compound & symmetry & case & functional & remark & CBM depth below vacuum [eV] \\
\hline
orthorhombic Ag$_2$MgSe$_4$Te(110) slab & Imma & 5.6 Å slab & v2-sregTM & - & 4.50 \\
rhombohedral SSb$_2$Se$_2$ & R3m & 2D form, number of layers: 3 & rVV10 & doubtful & 5.97 \\
BaLa2SnO6 & P21/c & (001) surface, 8.7 Å film & HSE06 & - & 0.89 \\
SrAl2TiO6 & C2/c & (010) surface, 11.0 Å film & HSE06 & - & 3.44 \\
trigonal F$_6$GaNiTl(11-20) slab & P312 & 5.2 Å slab & PBEsol & - & 4.56 \\
ordered BiOBr$_{0.5}$I$_{0.5}$ & P4mm, no. 99 & 2D sheet, 2 layers & r2SCAN & doubtful & 5.03 \\
rhombohedral NiO$_6$Y$_2$Zn(11-20) slab & R-3 & 5.4 Å slab & HSE06 & - & 5.30 \\
CrPO5 & - & sheet & HSE12s & - & 5.40 \\
monoclinic Br$_4$Cl$_2$IrK$_2$(110) slab & C2/m & 11.5 Å slab & MGGAC & - & 6.28 \\
trigonal Cl$_2$GeY$_2$ & P-3m1 & 2D form, number of layers: 2 & mBEEF & - & 4.19 \\
tetragonal FePtSb$_2$Ti$_2$(110) slab & I-42d & 4.3 Å slab & LDA & - & 4.11 \\
tetragonal ordered Ga$_{0.2}$Al$_{0.8}$N(100) slab & I-4 & 7.0 Å slab & PBEsol & - & 5.29 \\